formula	symmetry	system	theory	remark	result
PbTiO3	Pm-3m	on the lattice of PbHfO3	r2SCAN meta-GGA	doubtful	hole mass (harmonic mean over directions) 1.652 m_e
Cu11Ag3Co2	P3m1, no. 156	-	EAM (force field)	-	bulk modulus 122 GPa
Ga3In2As5	C2, no. 5	-	SevenNet-l3i5 (machine-learned potential)	-	volume 26.0 Å³/atom
HfTaC2	R-3m	+2.4% uniaxial strain along [1-100], other dimensions held	GGA-PBEsol	-	density of states within about 0.2 eV of the Fermi level 0.282 states/eV per atom; mean Fermi velocity 7.312 10⁵ m/s